compound; space group; method; magnetic moment per atom [μB/atom]
ScAl₂Se₄; P3̄m1; r2SCAN+rVV10; 0.00
SrGdScZrS₆; Pmc2₁; r2SCAN; 0.00
ordered SnTe₀.₅Se₀.₅; R3̄m; r2SCAN+rVV10; 0.00
Rh2CuGa4; R3m; r2SCAN; 0.00
TlAl₃(BO₃)₄; C2/c; r2SCAN+rVV10; 0.00
Cs2HfTa3O9F3; P213; r2SCAN; 0.00
RuNb₃₈O₃₉; Pmmm; r2SCAN; 0.00
K6Mo2O9; Fm-3m; r2SCAN; 0.00